[binary-encounter-Bethe (BEB) theory on G0W0 levels//ωB97X-D3(BJ)] gaseous HfH(vinyl)3, name: hydridotrivinylhafnium (remark: not checked against measurements): k_ion (Maxwellian electrons, k_BT = 2 eV) = 8.3e-16 m³/s, k_ion (Maxwellian electrons, k_BT = 3 eV) = 6.1e-15 m³/s, k_ion (Maxwellian electrons, k_BT = 5 eV) = 3.6e-14 m³/s, k_ion (Maxwellian electrons, k_BT = 10 eV) = 1.7e-13 m³/s
[binary-encounter-Bethe (BEB) theory on G0W0 levels//ωB97X-D3(BJ)] gaseous Hf(MeCp)(NMe2)3, name: tris(dimethylamido)(methylcyclopentadienyl)hafnium (remark: not checked against measurements): k_ion (Maxwellian electrons, k_BT = 2 eV) = 2.3e-15 m³/s, k_ion (Maxwellian electrons, k_BT = 3 eV) = 1.4e-14 m³/s, k_ion (Maxwellian electrons, k_BT = 5 eV) = 7.5e-14 m³/s, k_ion (Maxwellian electrons, k_BT = 10 eV) = 3.5e-13 m³/s
[binary-encounter-Bethe (BEB) theory on Hartree-Fock orbitals with an ωB97M-V threshold] gaseous SiH2=NH, name: silanimine (remark: not checked against measurements): k_ion (Maxwellian electrons, k_BT = 3 eV) = 1.7e-15 m³/s
[binary-encounter-Bethe (BEB) theory on G0W0 levels//ωB97X-D3(BJ)] gaseous SnClBr2, name: dibromochlorotin (remark: not checked against measurements): k_ion (Maxwellian electrons, k_BT = 2 eV) = 4.9e-16 m³/s, k_ion (Maxwellian electrons, k_BT = 3 eV) = 4.1e-15 m³/s, k_ion (Maxwellian electrons, k_BT = 5 eV) = 2.7e-14 m³/s, k_ion (Maxwellian electrons, k_BT = 10 eV) = 1.3e-13 m³/s